{"compound": "(10-14) facet of CoCl2", "system": "reaction Co* + DME(g) → Co(DME)* (DME = 1,2-dimethoxyethane) at a top Co atom (originally bonded to 5 Cl), 1.49 nm² surface cell", "method": "r2SCAN+rVV10", "remark": "not checked against measurements", "reaction energy of ligand uptake [eV]": -1.08}